{"compound": "Ga2O3 in the amorphous phase", "system": "O atom (bonded to 3 Ga; 3.77 Å from the defect) at interstitial H (charge -1; as H on metal; nearest metals Ga at 1.6 Å, Ga at 2.3 Å, Ga at 2.6 Å, Ga at 2.7 Å and Ga at 3.1 Å)", "method": "r²SCAN", "remark": "not checked against measurements; a learned potential made the glass; usually not the lowest form at this charge; includes a lasting rearrangement of the glass; without the cell's charged background, about 0.2 eV higher per unit of positive charge; with the core hole its sign may differ", "initial-state O 1s binding-energy shift (relative to its element's mean in the defect-free film) [eV]": 0.28, "initial-state O 1s binding-energy shift (relative to the same atom without the defect) [eV]": 0.15}
{"compound": "amorphous mixed oxide of indium, gallium and zinc in the atomic proportions 1:1:2", "system": "O atom (bonded to 2 In and 2 Zn; 2.62 Å from the defect) at an O vacancy holding two H (charge +2; as one H on metal and a hydroxyl; the missing O was bonded to 3 In and 1 Zn; nearest metals Zn at 1.9 Å, In at 2.0 Å, In at 2.3 Å, In at 2.9 Å and Zn at 3.7 Å)", "method": "r²SCAN", "remark": "not checked against measurements; a learned potential made the glass; without the cell's charged background, about 0.2 eV higher per unit of positive charge; with the core hole its sign may differ", "initial-state O 1s binding-energy shift (relative to its element's mean in the defect-free film) [eV]": 0.72, "initial-state O 1s binding-energy shift (relative to the same atom without the defect) [eV]": 0.31}
{"compound": "In-Zn-O in the amorphous phase (In:Zn at. ratio 1:3)", "system": "O atom (bonded to 4 Zn; to 1 In and 3 Zn without the defect; 3.52 Å from the defect) at an O vacancy (charge +2; the missing O was bonded to 2 In and 2 Zn; nearest metals In at 2.1 Å, Zn at 2.6 Å, Zn at 2.6 Å, In at 2.7 Å and Zn at 3.2 Å)", "method": "r²SCAN", "remark": "not checked against measurements; a learned potential made the glass; includes a lasting rearrangement of the glass; without the cell's charged background, about 0.2 eV higher per unit of positive charge; with the core hole its sign may differ", "initial-state O 1s binding-energy shift (relative to its element's mean in the defect-free film) [eV]": 0.14, "initial-state O 1s binding-energy shift (relative to the same atom without the defect) [eV]": -0.01}
{"compound": "Ga-Zn-O in the amorphous phase (Ga:Zn at. ratio 1:2)", "system": "O atom (bonded to 1 Ga and 3 Zn; 3.27 Å from the defect) at an O vacancy (charge 0; the missing O was bonded to 4 Zn; nearest metals Zn at 1.5 Å, Zn at 1.5 Å, Zn at 1.8 Å, Ga at 2.9 Å and Zn at 3.0 Å)", "method": "r²SCAN", "remark": "not checked against measurements; a learned potential made the glass; with the core hole its sign may differ", "initial-state O 1s binding-energy shift (relative to its element's mean in the defect-free film) [eV]": -0.65, "initial-state O 1s binding-energy shift (relative to the same atom without the defect) [eV]": -0.21}
{"compound": "amorphous InGaZnO4 with a low mass density of 5.53 g cm⁻³", "system": "O atom (bonded to 1 In, 1 Ga and 2 Zn; 2.88 Å from the defect) at an O vacancy holding one H (charge -1; as H on metal; the missing O was bonded to 2 In and 1 Ga; nearest metals In at 1.4 Å, In at 2.1 Å, Ga at 2.7 Å, Ga at 3.2 Å and Zn at 3.2 Å)", "method": "r²SCAN", "remark": "not checked against measurements; a learned potential made the glass; it may ionize in a larger cell; metals trap two of the electrons, and in HSE06 such forms are almost never as stable as charge +1; without the cell's charged background, about 0.2 eV higher per unit of positive charge; with the core hole its sign may differ", "initial-state O 1s binding-energy shift (relative to its element's mean in the defect-free film) [eV]": 0.34, "initial-state O 1s binding-energy shift (relative to the same atom without the defect) [eV]": -0.15}
{"compound": "Ga-Zn-O in the amorphous phase (Ga:Zn at. ratio 5:1)", "system": "O atom (bonded to 2 Ga and 1 Zn; to 3 Ga and 1 Zn without the defect; 2.90 Å from the defect) at an O vacancy (charge 0; the missing O was bonded to 3 Ga; nearest metals Ga at 1.4 Å, Ga at 1.5 Å, Ga at 2.1 Å, Ga at 3.2 Å and Ga at 3.3 Å)", "method": "r²SCAN", "remark": "not checked against measurements; a learned potential made the glass; with the core hole its sign may differ", "initial-state O 1s binding-energy shift (relative to its element's mean in the defect-free film) [eV]": 0.00, "initial-state O 1s binding-energy shift (relative to the same atom without the defect) [eV]": 0.09}
{"compound": "amorphous mixed oxide of indium, gallium and zinc in the atomic proportions 3:1:2", "system": "O atom (bonded to 3 In and 1 Zn; 3.93 Å from the defect) at an O vacancy holding one H (charge +1; as H on metal; the missing O was bonded to 4 In; nearest metals In at 2.1 Å, In at 2.3 Å, In at 2.3 Å, In at 2.5 Å and Ga at 3.5 Å)", "method": "r²SCAN", "remark": "not checked against measurements; a learned potential made the glass; without the cell's charged background, about 0.2 eV higher per unit of positive charge; with the core hole its sign may differ", "initial-state O 1s binding-energy shift (relative to its element's mean in the defect-free film) [eV]": -0.18, "initial-state O 1s binding-energy shift (relative to the same atom without the defect) [eV]": -0.03}
{"compound": "amorphous mixed oxide of indium, gallium and zinc in the atomic proportions 2:1:1", "system": "O atom (bonded to 1 In, 1 Ga and 1 Zn; 2.89 Å from the defect) at an O vacancy (charge 0; the missing O was bonded to 1 In, 1 Ga and 1 Zn; nearest metals Ga at 1.4 Å, In at 1.8 Å, Zn at 2.0 Å, In at 3.6 Å and In at 3.8 Å)", "method": "r²SCAN", "remark": "not checked against measurements; a learned potential made the glass; with the core hole its sign may differ", "initial-state O 1s binding-energy shift (relative to its element's mean in the defect-free film) [eV]": -0.17, "initial-state O 1s binding-energy shift (relative to the same atom without the defect) [eV]": -0.11}
{"compound": "In-Ga-O in the amorphous phase (In:Ga at. ratio 2:1)", "system": "O atom (bonded to 3 In and 1 Ga; 3.76 Å from the defect) at an O vacancy (charge +2; the missing O was bonded to 1 In and 2 Ga; nearest metals Ga at 2.1 Å, In at 2.4 Å, Ga at 2.6 Å, In at 3.3 Å and In at 3.3 Å)", "method": "r²SCAN", "remark": "not checked against measurements; a learned potential made the glass; without the cell's charged background, about 0.2 eV higher per unit of positive charge; with the core hole its sign may differ", "initial-state O 1s binding-energy shift (relative to its element's mean in the defect-free film) [eV]": 0.50, "initial-state O 1s binding-energy shift (relative to the same atom without the defect) [eV]": 0.01}
{"compound": "amorphous mixed oxide of indium, gallium and zinc in the atomic proportions 3:2:1", "system": "O atom (bonded to 1 In and 2 Ga; 3.49 Å from the defect) at interstitial H (charge +1; as a hydroxyl; nearest metals Zn at 2.4 Å, Ga at 2.5 Å, In at 2.6 Å, In at 2.9 Å and Ga at 3.0 Å)", "method": "r²SCAN", "remark": "not checked against measurements; a learned potential made the glass; without the cell's charged background, about 0.2 eV higher per unit of positive charge; with the core hole its sign may differ", "initial-state O 1s binding-energy shift (relative to its element's mean in the defect-free film) [eV]": 0.05, "initial-state O 1s binding-energy shift (relative to the same atom without the defect) [eV]": 0.30}
{"compound": "amorphous In-Ga-Zn oxide (In:Ga:Zn = 5:1:3)", "system": "O atom (bonded to 3 In; to 3 In and 1 Zn without the defect; 1.67 Å from the defect) at interstitial H (charge +1; as a hydroxyl; nearest metals Zn at 2.2 Å, Ga at 2.4 Å, In at 2.5 Å, In at 2.8 Å and In at 2.9 Å)", "method": "r²SCAN", "remark": "not checked against measurements; a learned potential made the glass; without the cell's charged background, about 0.2 eV higher per unit of positive charge; with the core hole its sign may differ", "initial-state O 1s binding-energy shift (relative to its element's mean in the defect-free film) [eV]": -0.16, "initial-state O 1s binding-energy shift (relative to the same atom without the defect) [eV]": -0.01}
{"compound": "amorphous mixed oxide of indium, gallium and zinc in the atomic proportions 1:3:2", "system": "O atom (bonded to 2 Ga and 1 Zn; 3.58 Å from the defect) at interstitial H (charge +1; as a hydroxyl; nearest metals Ga at 2.4 Å, Ga at 2.5 Å, Ga at 2.5 Å, Ga at 2.7 Å and In at 3.2 Å)", "method": "r²SCAN", "remark": "not checked against measurements; a learned potential made the glass; without the cell's charged background, about 0.2 eV higher per unit of positive charge; with the core hole its sign may differ", "initial-state O 1s binding-energy shift (relative to its element's mean in the defect-free film) [eV]": 0.52, "initial-state O 1s binding-energy shift (relative to the same atom without the defect) [eV]": 0.17}
{"compound": "Ga-Zn-O in the amorphous phase (Ga:Zn at. ratio 2:1)", "system": "O atom (bonded to 3 Ga; 2.88 Å from the defect) at an O vacancy holding one H (charge +1; as H on metal; the missing O was bonded to 2 Ga and 2 Zn; nearest metals Ga at 1.8 Å, Zn at 2.1 Å, Ga at 2.4 Å, Zn at 2.6 Å and Ga at 3.4 Å)", "method": "r²SCAN", "remark": "not checked against measurements; a learned potential made the glass; without the cell's charged background, about 0.2 eV higher per unit of positive charge; with the core hole its sign may differ", "initial-state O 1s binding-energy shift (relative to its element's mean in the defect-free film) [eV]": 0.65, "initial-state O 1s binding-energy shift (relative to the same atom without the defect) [eV]": 0.23}
{"compound": "In-Zn-O in the amorphous phase (In:Zn at. ratio 1:1)", "system": "O atom (bonded to 2 In and 2 Zn; 3.35 Å from the defect) at interstitial H (charge +1; as a hydroxyl; nearest metals Zn at 2.3 Å, Zn at 2.5 Å, In at 2.7 Å, Zn at 2.7 Å and In at 2.9 Å)", "method": "r²SCAN", "remark": "not checked against measurements; a learned potential made the glass; includes a lasting rearrangement of the glass; without the cell's charged background, about 0.2 eV higher per unit of positive charge; with the core hole its sign may differ", "initial-state O 1s binding-energy shift (relative to its element's mean in the defect-free film) [eV]": -0.16, "initial-state O 1s binding-energy shift (relative to the same atom without the defect) [eV]": 0.00}
{"compound": "amorphous mixed oxide of indium, gallium and zinc in the atomic proportions 2:1:2", "system": "O vacancy holding one H (charge +1)", "method": "r²SCAN", "remark": "not checked against measurements; a learned potential made the glass; without the cell's charged background, about 0.2 eV higher per unit of positive charge; with the core hole its sign may differ; some sites include a lasting rearrangement of the glass", "initial-state O 1s binding-energy shift (averaged over the O within 4 Å of the defect, relative to the same atoms without it, mean over 12 sites) [eV]": 0.13, "initial-state O 1s binding-energy shift (averaged over the O within 4 Å of the defect, relative to the same atoms without it, lowest of 12 sites) [eV]": -0.07, "initial-state O 1s binding-energy shift (averaged over the O within 4 Å of the defect, relative to the same atoms without it, highest of 12 sites) [eV]": 0.25}
{"compound": "Ga-Zn-O in the amorphous phase (Ga:Zn at. ratio 1:5)", "system": "O atom (bonded to 1 Ga and 3 Zn; 2.89 Å from the defect) at an O vacancy holding one H (charge -1; as H on metal; the missing O was bonded to 4 Zn; nearest metals Zn at 1.7 Å, Zn at 2.1 Å, Zn at 2.2 Å, Zn at 2.7 Å and Ga at 3.1 Å)", "method": "r²SCAN", "remark": "not checked against measurements; a learned potential made the glass; it may ionize in a larger cell; metals trap two of the electrons, and in HSE06 such forms are almost never as stable as charge +1; without the cell's charged background, about 0.2 eV higher per unit of positive charge; with the core hole its sign may differ", "initial-state O 1s binding-energy shift (relative to its element's mean in the defect-free film) [eV]": 0.37, "initial-state O 1s binding-energy shift (relative to the same atom without the defect) [eV]": -0.08}
{"compound": "amorphous In-Ga-Zn oxide (In:Ga:Zn = 3:1:1)", "system": "O atom (bonded to 3 In; 3.91 Å from the defect) at interstitial H (charge -1; as a hydroxyl; nearest metals In at 2.4 Å, In at 2.5 Å, In at 2.9 Å, Ga at 2.9 Å and Ga at 3.3 Å)", "method": "r²SCAN", "remark": "not checked against measurements; a learned potential made the glass; metals trap two of the electrons, and in HSE06 such forms are almost never as stable as charge +1; without the cell's charged background, about 0.2 eV higher per unit of positive charge; with the core hole its sign may differ", "initial-state O 1s binding-energy shift (relative to its element's mean in the defect-free film) [eV]": -0.21, "initial-state O 1s binding-energy shift (relative to the same atom without the defect) [eV]": 0.06}
{"compound": "amorphous mixed oxide of indium, gallium and zinc in the atomic proportions 2:1:3", "system": "O atom (bonded to 4 In; 3.79 Å from the defect) at an O vacancy holding one H (charge +1; as H on metal; the missing O was bonded to 2 In and 1 Zn; nearest metals Zn at 1.8 Å, In at 2.0 Å, In at 2.3 Å, In at 3.3 Å and Zn at 3.5 Å)", "method": "r²SCAN", "remark": "not checked against measurements; a learned potential made the glass; without the cell's charged background, about 0.2 eV higher per unit of positive charge; with the core hole its sign may differ", "initial-state O 1s binding-energy shift (relative to its element's mean in the defect-free film) [eV]": 0.04, "initial-state O 1s binding-energy shift (relative to the same atom without the defect) [eV]": -0.02}
{"compound": "amorphous mixed oxide of indium, gallium and zinc in the atomic proportions 4:1:1", "system": "O atom (bonded to 1 In, 2 Ga and 1 Zn; 3.39 Å from the defect) at an O vacancy holding one H (charge -1; as H on metal; the missing O was bonded to 3 In and 1 Zn; nearest metals Ga at 1.7 Å, In at 1.7 Å, In at 2.5 Å, In at 2.9 Å and Zn at 3.2 Å)", "method": "r²SCAN", "remark": "not checked against measurements; a learned potential made the glass; metals trap two of the electrons, and in HSE06 such forms are almost never as stable as charge +1; without the cell's charged background, about 0.2 eV higher per unit of positive charge; with the core hole its sign may differ", "initial-state O 1s binding-energy shift (relative to its element's mean in the defect-free film) [eV]": 0.09, "initial-state O 1s binding-energy shift (relative to the same atom without the defect) [eV]": -0.15}
{"compound": "In-Ga-O in the amorphous phase (In:Ga at. ratio 3:1)", "system": "O atom (bonded to 3 In; to 4 In without the defect; 2.53 Å from the defect) at an O vacancy holding one H (charge -1; as H on metal; the missing O was bonded to 3 In and 1 Ga; nearest metals Ga at 1.6 Å, In at 2.3 Å, In at 2.6 Å, In at 3.0 Å and In at 3.6 Å)", "method": "r²SCAN", "remark": "not checked against measurements; a learned potential made the glass; it may ionize in a larger cell; metals trap two of the electrons, and in HSE06 such forms are almost never as stable as charge +1; without the cell's charged background, about 0.2 eV higher per unit of positive charge; with the core hole its sign may differ", "initial-state O 1s binding-energy shift (relative to its element's mean in the defect-free film) [eV]": -0.45, "initial-state O 1s binding-energy shift (relative to the same atom without the defect) [eV]": -0.54}
{"compound": "In-Ga-O in the amorphous phase (In:Ga at. ratio 1:1)", "system": "O atom (bonded to 1 In and 2 Ga; to 2 In and 2 Ga without the defect; 3.51 Å from the defect) at interstitial H (charge -1; as H on metal; nearest metals Ga at 1.7 Å, Ga at 2.2 Å, In at 2.3 Å, In at 2.9 Å and Ga at 3.1 Å)", "method": "r²SCAN", "remark": "not checked against measurements; a learned potential made the glass; usually not the lowest form at this charge; includes a lasting rearrangement of the glass; without the cell's charged background, about 0.2 eV higher per unit of positive charge; with the core hole its sign may differ", "initial-state O 1s binding-energy shift (relative to its element's mean in the defect-free film) [eV]": -0.22, "initial-state O 1s binding-energy shift (relative to the same atom without the defect) [eV]": -0.15}
{"compound": "amorphous mixed oxide of indium, gallium and zinc in the atomic proportions 2:2:1", "system": "O atom (bonded to 3 In and 1 Zn; 2.35 Å from the defect) at interstitial H (charge -1; as a hydroxyl; nearest metals In at 2.6 Å, In at 2.6 Å, In at 2.7 Å, Ga at 2.8 Å and In at 2.8 Å)", "method": "r²SCAN", "remark": "not checked against measurements; a learned potential made the glass; it may ionize in a larger cell; metals trap two of the electrons, and in HSE06 such forms are almost never as stable as charge +1; without the cell's charged background, about 0.2 eV higher per unit of positive charge; with the core hole its sign may differ", "initial-state O 1s binding-energy shift (relative to its element's mean in the defect-free film) [eV]": -0.30, "initial-state O 1s binding-energy shift (relative to the same atom without the defect) [eV]": 0.12}
{"compound": "amorphous mixed oxide of indium, gallium and zinc in the atomic proportions 1:1:4", "system": "O atom (bonded to 1 Ga and 3 Zn; 2.92 Å from the defect) at an O vacancy holding two H (charge 0; as two H on metals; the missing O was bonded to 4 Zn; nearest metals Zn at 1.9 Å, Zn at 2.0 Å, Zn at 2.1 Å, Zn at 2.1 Å and Zn at 3.7 Å)", "method": "r²SCAN", "remark": "not checked against measurements; a learned potential made the glass; includes a lasting rearrangement of the glass; with the core hole its sign may differ", "initial-state O 1s binding-energy shift (relative to its element's mean in the defect-free film) [eV]": 0.12, "initial-state O 1s binding-energy shift (relative to the same atom without the defect) [eV]": 0.13}
{"compound": "amorphous mixed oxide of indium, gallium and zinc in the atomic proportions 10:1:1", "system": "O atom (bonded to 3 In; 2.93 Å from the defect) at an O vacancy holding two H (charge +2; as one H on metal and a hydroxyl; the missing O was bonded to 3 In; nearest metals In at 1.8 Å, In at 2.3 Å, In at 2.3 Å, In at 3.2 Å and In at 3.6 Å)", "method": "r²SCAN", "remark": "not checked against measurements; a learned potential made the glass; without the cell's charged background, about 0.2 eV higher per unit of positive charge; with the core hole its sign may differ", "initial-state O 1s binding-energy shift (relative to its element's mean in the defect-free film) [eV]": 0.31, "initial-state O 1s binding-energy shift (relative to the same atom without the defect) [eV]": 0.31}